diamond cubic elemental silicon, substitutional In (In_Si), defect charge of -1 | hybrid DFT (HSE06) | on-site force constant of In (in any direction) 11.2 eV/Å²
wurtzite BeO [P63mc], In on Be's site, charge +1 | DFT (r2SCAN) | on-site force constant of In (softest direction) 28.3 eV/Å² | on-site force constant of In (intermediate direction) 30.7 eV/Å² | on-site force constant of In (stiffest direction) 30.7 eV/Å²
zinc-blende GeSi, In-for-Ge substitution (In_Ge), ordered structure, -1 charge state | DFT (PBEsol) | on-site force constant of In (in any direction) 10.4 eV/Å²
MgO (magnesium monoxide) [Fm-3m, no. 225], In-for-Mg substitution (In_Mg), defect charge of +1 | DFT (PBEsol) | on-site force constant of In (in any direction) 21.4 eV/Å²